Ir adatom on Ir(100) | r2SCAN+rVV10 | nearest-neighbour distance to Ir at the saddle point for the most facile hop: 2.34 angstrom | saddle-point height over the outermost atom of the clean surface, lowest-energy hopping path: 1.84 angstrom | Bader partial charge at the lowest-barrier hop's transition state: -0.08 e | absolute Hirshfeld spin moment of the adatom at the saddle point of the easiest hop: 0.59 μB